Calculated properties

[DFT-PBEsol] aluminum antimonide in F-43m, chlorine on the antimony site, neutral charge state, relaxed off-site Cl, interstitial-vacancy-like configuration: chlorine–aluminum separation (2 closest Al atoms neighbouring Cl or its initial position) = 2.40 Å, interatomic distance between Cl and the 3rd through 4th nearest of the aluminum atoms neighboring it or its unrelaxed position = 3.16 Å